Computed values

## BaPbHf2O6 (P4/mmm)
SCAN results
remark: doubtful
harmonic mean of the directional hole effective masses: 1.547 m₀

## ordered Mo0.5W0.5S1.5Se0.5 (P3m1, #156), superlattice, 2/2 stacking
GLLB-SC results
harmonic mean of the directional hole effective masses: 0.816 m₀

## ceria (CeO2)
GGA-PBE results
harmonic mean of the directional hole effective masses: 1.413 m₀

## ordered CsPbBr1.5Cl1.5 (R-3m, #166), superlattice, 1/1 stacking
GGA-PBEsol results
harmonic mean of the directional hole effective masses: 0.149 m₀

## B2 CsBr
r²SCAN results
remark: doubtful
harmonic mean of the directional hole effective masses: 1.237 m₀

## ordered In0.75Ga0.25Te0.25Se0.25S0.5 (P3m1, #156), superlattice, 1/1 stacking
SCAN results
harmonic mean of the directional hole effective masses: 0.279 m₀

## paraelectric LiNbO3
GGA-PBE results
harmonic mean of the directional hole effective masses: 1.830 m₀

## Zr2GeSiO8 (I-4)
GGA-PBE results
remark: doubtful
harmonic mean of the directional hole effective masses: 1.579 m₀

## ScInAlGaO6 (R3, #146), superlattice, 1/1 stacking
GGA-PBE results
remark: doubtful
harmonic mean of the directional hole effective masses: 2.563 m₀

## ScTlSeS (P21/m, #11), superlattice, 2/2 stacking
GGA-PBEsol results
harmonic mean of the directional hole effective masses: 0.251 m₀

## ordered In0.5Ga0.5P0.5As0.5 (Pm, #6)
MS2 results
remark: doubtful: the gap is so narrow that the bands may be inverted
harmonic mean of the directional hole effective masses: 0.080 m₀

## ordered CaTe0.5Se0.5 (P4/nmm, #129), superlattice, 4/4 stacking
GGA-PBEsol results
harmonic mean of the directional hole effective masses: 0.367 m₀